Calculations on ordered Sn₀.₂₅Ge₀.₇₅ (Fmm2, no. 42) with PET-OMAD-S (machine-learned potential) yield a ΔHf of 0.12 eV/atom.

Calculations on a 2D sheet of Hf1 S2 Se2 Sn1 (Pm, no. 6) (number of layers: 1) with PBE+D3(BJ) yield a ΔHf of -0.84 eV/atom.

Calculations on Ge1 Te1 Th1 (I4/mmm, no. 139) with SevenNet-l3i5 (machine-learned potential) yield a ΔHf of -1.01 eV/atom.

With PBEsol, we obtain for ordered Cd₀.₇₅Zn₀.₂₅S₀.₅Se₀.₅ (R3m, no. 160) a ΔHf of -0.59 eV/atom.

With SevenNet-l3i5 (machine-learned potential), we obtain for Al2 La1 O6 Y1 (I4̄2m, no. 121) a ΔHf of -3.28 eV/atom.

With r2SCAN+rVV10, we obtain for ordered Mg₀.₈Zn₀.₂O (C2/m, no. 12) (remark: doubtful: it includes the strain energy of another functional's geometry) a ΔHf of -2.74 eV/atom.

With LAK, we obtain for ordered Hf₀.₂Ti₀.₈N (R3̄m, no. 166) (remark: doubtful: it includes the strain energy of another functional's geometry) a ΔHf of -1.81 eV/atom.

Calculations on Al2 B1 In1 P4 (Pm, no. 6) with PBE yield a ΔHf of -0.27 eV/atom.

Calculations on a sheet of Zn3Si2GeS9 with PBE+D3(BJ) (remark: doubtful: it includes the strain energy of another functional's geometry) yield a ΔHf of -0.49 eV/atom.

With PET-OMAD-S (machine-learned potential), we obtain for Zr3Si3N8 (R3) a ΔHf of -1.24 eV/atom.

With r2SCAN+SOC, we obtain for SnGeSeTe (R3m) (remark: doubtful: it includes the strain energy of another functional's geometry) a ΔHf of -0.19 eV/atom.

Calculations on Au1 Co1 Si4 (R3̄m, no. 166) with PBE yield a ΔHf of -0.11 eV/atom.

With r2SCAN+rVV10, we obtain for theta-Al₂O₃ (C2/m, no. 12) (remark: doubtful: it includes the strain energy of another functional's geometry) a ΔHf of -3.39 eV/atom. When Al2O3 (phase not stated) is measured, the formation enthalpy is -1676 kJ/mol (298.15 K).

Calculations on Hg2 I1 P1 (R3m, no. 160) with PET-OMat-S (machine-learned potential) (remark: doubtful: it includes the strain energy of another functional's geometry) yield a ΔHf of -0.06 eV/atom.

Calculations on a 2D sheet of Br2 Co1 Cr1 S2 with r2SCAN (remark: doubtful: it includes the strain energy of another functional's geometry) yield a ΔHf of -0.81 eV/atom.

With PBEsol, we obtain for ordered TiSi₀.₅Ge₀.₅ (Pmma, no. 51) a ΔHf of -0.43 eV/atom.